Calculated properties

1. orthorhombic ZrPdPt7 (Fmm2): DFT (LDA) (remark: doubtful: it includes the strain energy of another functional's geometry) enthalpy of formation -0.5 eV/atom
2. tetragonal MgB2C2 (I4/mcm): PET-OMAD-S (machine-learned potential) lowest ω_opt(Γ) (< 0 if imaginary) -148.2 cm-1